First-principles data

cubic PtGe<sub>2</sub> (platinum digermanide) (#225) | r²SCAN | electron mean free path–resistivity product λρ_0: 11.4 10⁻¹⁶ Ω m² | ρλ along the best axis: 11.4 10⁻¹⁶ Ω m² | resistivity times electron mean free path along the axis where the product is largest: 11.4 10⁻¹⁶ Ω m² | current spin polarization (I<sub>maj</sub> − I<sub>min</sub>)/(I<sub>maj</sub> + I<sub>min</sub>): 0.00 %
CsNdIr4Si4 (P4/mmm) | r²SCAN | electron mean free path–resistivity product λρ_0: 25.7 10⁻¹⁶ Ω m² | ρλ along the best axis: 18.3 10⁻¹⁶ Ω m² | resistivity times electron mean free path along the axis where the product is largest: 125.7 10⁻¹⁶ Ω m² | current spin polarization (I<sub>maj</sub> − I<sub>min</sub>)/(I<sub>maj</sub> + I<sub>min</sub>): 0.00 %
monoclinic WNiPt (#15) | r²SCAN | electron mean free path–resistivity product λρ_0: 12.1 10⁻¹⁶ Ω m² | ρλ along the best axis: 7.3 10⁻¹⁶ Ω m² | resistivity times electron mean free path along the axis where the product is largest: 29.8 10⁻¹⁶ Ω m² | current spin polarization (I<sub>maj</sub> − I<sub>min</sub>)/(I<sub>maj</sub> + I<sub>min</sub>): 0.00 %
La3Ge5 (P-62m) | r²SCAN | electron mean free path–resistivity product λρ_0: 28.0 10⁻¹⁶ Ω m² | ρλ along the best axis: 20.4 10⁻¹⁶ Ω m² | resistivity times electron mean free path along the axis where the product is largest: 34.5 10⁻¹⁶ Ω m² | current spin polarization (I<sub>maj</sub> − I<sub>min</sub>)/(I<sub>maj</sub> + I<sub>min</sub>): 0.00 %
orthorhombic NiTe<sub>2</sub> (nickel ditelluride) (#58) | r²SCAN | electron mean free path–resistivity product λρ_0: 14.7 10⁻¹⁶ Ω m² | ρλ along the best axis: 12.9 10⁻¹⁶ Ω m² | resistivity times electron mean free path along the axis where the product is largest: 17.4 10⁻¹⁶ Ω m² | current spin polarization (I<sub>maj</sub> − I<sub>min</sub>)/(I<sub>maj</sub> + I<sub>min</sub>): 0.00 %
cubic Ba<sub>2</sub>HfTaO<sub>6</sub> (#225) | r²SCAN | electron mean free path–resistivity product λρ_0: 21.7 10⁻¹⁶ Ω m² | ρλ along the best axis: 21.7 10⁻¹⁶ Ω m² | resistivity times electron mean free path along the axis where the product is largest: 21.7 10⁻¹⁶ Ω m² | current spin polarization (I<sub>maj</sub> − I<sub>min</sub>)/(I<sub>maj</sub> + I<sub>min</sub>): 0.00 %